According to DFT-r2SCAN, orthorhombic BaGa<sub>4</sub>O<sub>7</sub> (Pmn2<sub>1</sub>, #31) has a hydrostatic pressure coefficient of the energy gap of 10.6 meV/GPa, a calculated volume deformation potential of the band gap a<sub>V</sub> of -0.44 eV, a calculated derivative of the smallest direct gap with respect to ln V of -0.44 eV and a bulk modulus −V(∂P/∂V) of 41.7 GPa. According to DFT-HSE06, tetragonal LiLaOS (P4/nmm, #129) has a calculated E<sub>gap</sub> of 4.17 eV. According to r2SCAN+rVV10, monoclinic In<sub>3</sub>NpBr<sub>7</sub> (Cm, #8) has a net spin moment of 0.27 μB per atom. At the r2SCAN+U level, triclinic Mn<sub>3</sub>O<sub>4</sub>F<sub>2</sub> (P-1, #2) shows a 24 component of the elastic stiffness tensor in Voigt notation of -31.6 GPa, a 25 component of the elastic stiffness tensor in Voigt notation of -5.1 GPa, a 26 component of the elastic stiffness tensor in Voigt notation of -8.1 GPa, a 34 component of the elastic stiffness tensor in Voigt notation of 13.8 GPa, a 35 component of the elastic stiffness tensor in Voigt notation of 15.2 GPa and a 36 component of the elastic stiffness tensor in Voigt notation of 40.8 GPa. At the r2SCAN+U shifted to the HSE06 gap level, monoclinic Ba<sub>2</sub>CuMn<sub>2</sub>F<sub>14</sub> (C2/c, #15) shows a long-wavelength index of refraction of 1.59, an electronic contribution to the dielectric constant of 2.53, a n(589 nm) of 1.61, a birefringence Δn at long wavelengths of 0.005, a Δn at 589 nm of 0.007 and a ν<sub>d</sub> of 37. According to r2SCAN+U, tetragonal BiMg<sub>30</sub>MnO<sub>32</sub> (P4/mmm, #123) has a n(O 2p) per atom summed over filled states of 5.5 and a VBM-referenced center of mass of the occupied O 2p partial DOS of -6.81 eV. At the DFT-r2SCAN level, the 119Sn Mössbauer spectrum of Ti12SnSb3 (Pmmm) shows a Sn Mössbauer isomer shift with respect to CaSnO<sub>3</sub> or SnO<sub>2</sub> of 1.47 mm/s, a Sn quadrupole splitting of 0.01 mm/s, a V<sub>zz</sub> at the Sn nucleus of -0.131 ×10²¹ V/m² and a Sn quadrupolar asymmetry parameter η<sub>Q</sub> of 0.36. At the r2SCAN+rVV10 level, rhombohedral La<sub>2</sub>GeAt<sub>2</sub> (R-3m, #166) shows an E<sub>f</sub> of -1.34 eV per atom. According to DFT-r2SCAN, hexagonal Zr<sub>3</sub>Ni<sub>2</sub>RhZn<sub>3</sub> (P-62m, #189) has a Drude plasma energy ħΩ_p of 3.40 eV, a v<sub>F</sub>,rms of 3.26 ×10⁵ m/s, a figure of merit ρ<sub>0λ</sub> of 14.6 ×10⁻¹⁶ Ω m², a minimum unscreened plasma frequency of 3.21 eV, a largest principal plasma frequency of 3.76 eV and a resistivity × MFP along the best axis of 12.3 ×10⁻¹⁶ Ω m². According to DFT-r2SCAN, tetragonal Sr<sub>2</sub>Ag<sub>3</sub>In<sub>4</sub>Al (P-4m2, #115) has an E<sub>f</sub> of -0.34 eV per atom. At the DFT-r2SCAN level, orthorhombic La<sub>3</sub>Cu<sub>3</sub>Au (Imm2, #44) shows a calculated E<sub>gap</sub> of 0.00 eV. According to r2SCAN+U+rVV10, rhombohedral KTlV<sub>2</sub>Br<sub>8</sub> (R-3, #148) has an effective mass of conduction electrons within the a–b plane of 10 mₑ. According to DFT-r2SCAN, MoSb2 (Cmc21) has a PDOS(E<sub>F</sub>) of molybdenum 4d orbitals per eV per atom of Mo of 0.28, a PDOS(E<sub>F</sub>) of antimony 5s orbitals per eV per atom of Sb of 0.009 and a PDOS(E<sub>F</sub>) of antimony 5p orbitals per eV per atom of Sb of 0.053. At the DFT-r2SCAN level, tetragonal Sr<sub>2</sub>PdPt (P4/mmm, #123) shows a Drude plasma energy ħΩ_p of 2.90 eV, a v<sub>F</sub>,rms of 5.69 ×10⁵ m/s, a figure of merit ρ<sub>0λ</sub> of 38.0 ×10⁻¹⁶ Ω m², a minimum unscreened plasma frequency of 2.64 eV, a largest principal plasma frequency of 3.36 eV and a resistivity × MFP along the best axis of 34.6 ×10⁻¹⁶ Ω m². At the r2SCAN+rVV10 level, monoclinic BaSr<sub>3</sub>Cu<sub>2</sub> (C2/m, #12) shows a bulk resistivity times mean free path along the axis where the product is largest of 49.0 ×10⁻¹⁶ Ω m² and a spin polarization of the current of 7 %. At the r2SCAN+rVV10 level, rhombohedral Tl<sub>2</sub>SrSe<sub>2</sub> (R-3m, #166) shows an average net Bader charge per Tl atom of 0.44 e, an average net Bader charge per Sr atom of 1.49 e and an average net Bader charge per Se atom of -1.18 e.